Computed values

GeSb2S2Te2 (R3m) by rev-vdW-DF2 => unit-cell parameter a 4.092 Å, unit-cell edge length c 39.07 Å
SnSSe, neutral Sn vacancy defect (Vac_{Sn}) (next to 4 S and 2 Se) in a sheet, 27-atom cell, μi = μi(pure element) by GGA-PBE (remark: doubtful: it includes the strain energy of another functional's geometry) => defect formation energy 3.03 eV
WTiGe2Si2 (F222, no. 22) by SevenNet-l3i5 (machine-learned potential) => ΔEf -0.33 eV per atom
AgCuNiSn (F-43m), (110) surface, 6.7 Å film by MACE-MPA-0 (machine-learned potential) => surface energy per unit area 0.84 J/m²
C15b SnCu4Mg by LDA => electronic density of states near the Fermi level (within about 0.4 eV) 0.195 states/eV per atom
InGa2P3 (P3m1, no. 156), Ge dopant on a Ga site (Ge_{Ga}) (site 1 of 2), on 1 of 8 sublattice sites by GGA-PBEsol (remark: doubtful) => calculated widest band gap in the vicinity of the Fermi level 0.268 eV
Sn2CGe (Pmn2_1, no. 31), N dopant on a C site (N_{C}), on 1 of 8 sublattice sites by GGA-PBE (remark: doubtful: it includes the strain energy of another functional's geometry) => substitution energy E_sub -0.62 eV
InPdLi2 (F-43m, no. 216) by PW91 (remark: doubtful) => electronic density of states near the Fermi level (within about 0.4 eV) 0.373 states/eV per atom
Ta2ZrC3 (P-3m1, no. 164), (10-10) facet, 5.5 Å thick film by GGA-PBEsol => surface energy per unit area 4.02 J/m²
CaSb2 (P2_1/m, no. 11), (010) facet, 6.4 Å thick film by GGA-PBE => surface energy per unit area 0.65 J/m²
AlCl3, nanosheet by GGA-PBE => ionization energy 7.96 eV
rock-salt PbTe (Fm-3m), (001) surface, 16.1 Å film by LAK => ionization energy 4.55 eV [measured: PbTe (Fm-3m): ionisation energy = 5 eV (sum of gap and electron affinity)]
CuSnO2 (P4mm, no. 99), nanosheet, 2-layer-thick film by PBE+D3(BJ) (remark: doubtful) => energy of cleavage 0.39 J/m²
Mg3SbAsP4 (P-43m, no. 215) by GGA-PBEsol => ΔEf -0.12 eV per atom
Ba3SrSn4O12 (Pmm2) by AM05 => average electron effective mass 0.27 m_0
NbMo2TaS8 (P-6m2), neutral H interstitial, 36-atom cell by PBE+D3(BJ) => maximum host-atom displacement 0.036 Å